Within rev-vdW-DF2, NH₂-for-S substitution in a suspended 2H-MoS₂ monolayer is found to have a thermodynamically stable charge state with the Fermi level at mid-gap of 0.00 e. an adatom of Ge on free-standing monolayer 2H-WSe2 was studied in rev-vdW-DF2, where its thermodynamically stable charge state with the Fermi level at mid-gap equals 0.00 e. Within HSE06, H_Se point defect in suspended monolayer 1T-PtSe₂ is found to have a thermodynamically stable charge state with the Fermi level at mid-gap of 0.00 e, a largest stable q (signed) of 1 e and a minimum stable defect charge q_min of -1 e. Within dielectric-dependent range-separated hybrid r²SCAN, P on S's site in free-standing monolayer 1T-ZrS2 (remark: a further charge may be stable) is found to have a thermodynamically stable charge state with the Fermi level at mid-gap of -1 e, a largest stable q (signed) of 2 e and a minimum stable defect charge q_min of -1 e. Within dielectric-dependent range-separated hybrid r²SCAN, Si substituting for Se in free-standing monolayer InSe is found to have a thermodynamically stable charge state with the Fermi level at mid-gap of 0.00 e, a largest stable q (signed) of 2 e and a minimum stable defect charge q_min of -1 e. Within rev-vdW-DF2, h-BN (monolayer, free-standing), defect: W_N is found to have a thermodynamically stable charge state with the Fermi level at mid-gap of 0.00 e. the adsorbed Cl atom on suspended single-layer penta-PdS₂ was studied in dielectric-dependent range-separated hybrid r²SCAN, where its thermodynamically stable charge state with the Fermi level at mid-gap equals 0.00 e, its largest stable q (signed) equals 1 e and its minimum stable defect charge q_min equals -1 e. iron atom replacing tungsten next to a missing sulfur atom in a free-standing 2H-WS₂ monolayer was studied in dielectric-dependent range-separated hybrid r²SCAN, where its thermodynamically stable charge state with the Fermi level at mid-gap equals 0.00 e, its largest stable q (signed) equals 1 e and its minimum stable defect charge q_min equals -2 e.